{"formula": "PbZrF6", "case": "(110) film, about 9 Å thick", "xc": "DFT (PBEsol)", "EA [eV]": 3.22}
{"formula": "(0001) Se3Sn2 surface", "sg": "R-3c, no. 167", "case": "t_film = 13.0 Å", "xc": "r2SCAN meta-GGA", "mean nearest-neighbor separation [Å]": 2.743, "film thickness t from the outermost nuclear positions [Å]": 11.95, "shortest interatomic distance [Å]": 2.725}
{"formula": "AgCdGeLiSe3Te", "sg": "P1, no. 1", "xc": "HSEsol", "remark": "doubtful: it includes the strain energy of another functional's geometry", "excess enthalpy over a mechanical mixture of Cm Li2CdGeSe3Te and Cm Ag2CdGeSe3Te [meV atom⁻¹]": -4.239}
{"formula": "CMgNiRh2", "sg": "P4/mmm, no. 123", "xc": "HSE06 hybrid DFT", "electronic density of states near the Fermi level (within about 0.4 eV) [states/eV per atom]": 0.152}
{"formula": "Mo3S2SeTe3", "sg": "Cm, no. 8", "case": "In_{Mo} center (next to 1 S, 2 Se and 3 Te), 1 out of 15", "xc": "DFT-LDA", "remark": "doubtful: it includes the strain energy of another functional's geometry", "substitution energy [eV]": 3.90}
{"formula": "BiO5PPb", "sg": "P-1, no. 2", "xc": "r2SCAN meta-GGA", "hole effective mass mh* harmonically averaged over directions [m0]": 2.190}
{"formula": "Mg4SeTe3", "sg": "Amm2, no. 38", "xc": "PBEsol+D3(BJ)", "remark": "doubtful: it includes the strain energy of another functional's geometry", "heat of formation [eV atom⁻¹]": -0.83}
{"formula": "D022 Pt3V", "sg": "I4/mmm, no. 139", "case": "Sb_{V} center, 1 out of 8", "xc": "r2SCAN meta-GGA", "remark": "doubtful", "electronic density of states near the Fermi level (within about 0.4 eV) [states/eV per atom]": 0.831, "spin polarisation near the Fermi level [%]": 24.48, "total magnetic moment per cell [μ_B]": 6.01, "maximum site-projected spin moment [μ_B]": 1.545}
{"formula": "LuSi2NbO8", "sg": "I-4", "xc": "HSE06 hybrid DFT", "a [Å]": 4.703, "c lattice constant [Å]": 10.57}
{"formula": "Au5Ta", "sg": "C2/m, no. 12", "xc": "MACE-MPA-0 (machine-learned potential)", "average volume per atom [A^3/atom]": 18.0}
{"formula": "Zr2TaSe6", "sg": "R-3", "case": "sheet, 1 layer", "xc": "HISS+SOC", "remark": "doubtful: the average over energy may be far from the value at the Fermi level itself, and can even change the other way", "electronic density of states near the Fermi level (within about 0.2 eV) [states/eV per atom]": 0.331}
{"formula": "Hf2Zn2Ga", "sg": "Cmmm", "case": "(110) surface, 4.0 Å film", "xc": "HSE06 hybrid DFT", "calculated band gap [eV]": 0.00}
{"formula": "(100) In3MgY4 surface", "sg": "I4/mmm, no. 139", "case": "t_film = 5.2 Å", "xc": "HSE06 hybrid DFT", "calculated band gap [eV]": 0.00}
{"formula": "Ca2TaPt3Si4", "sg": "P-4m2", "xc": "TM", "electronic density of states near the Fermi level (within about 0.4 eV) [states/eV per atom]": 0.404}
{"formula": "Pd2Ni3GeSi3", "sg": "Amm2", "case": "neutral Ni vacancy (site 2 of 2), 36-atom cell", "xc": "r2SCAN meta-GGA", "average outward displacement of the defect's nearest neighbors [Å]": -0.036, "maximum atomic displacement in the host lattice [Å]": 0.151}
{"formula": "(10-11) Pt4Rh surface", "sg": "R-3m, no. 166", "case": "t_film = 4.8 Å", "xc": "r2SCAN meta-GGA", "electronic density of states near the Fermi level (within about 0.2 eV) [states/eV per atom]": 1.601}